Simulation summary

Task: estimate the HSE result for O vacancy in the vicinity of the a-InGa3Zn2O8/a-HfO2 interface (1.4 Å into the a-InGa3Zn2O8 from interface 1) (remark: one site in one model; one charge is only metastable; includes a wider rearrangement of the stack; a lower structure may be missing; this method missed its lab check).
Answer: (+2/+1) charge transition level above the VBM of amorphous InGa3Zn2O8 5.79 eV and (+2/0) charge transition level above the VBM of amorphous InGa3Zn2O8 3.94 eV

Task: estimate the TASK result for N on O's site near the interface of amorphous Al2O3 on amorphous InGa3Zn2O8 (1.8 Å into the amorphous Al2O3 from interface 1, at a site bonded to 2 Al + 1 Ga) (remark: one site in one model; a metastable level in HSE06; the glass itself may hold the carrier; includes a wider rearrangement of the stack; the same calculation in HSE06 missed its lab check).
Answer: (+2/0) charge transition level above the VBM of amorphous InGa3Zn2O8 0.58 eV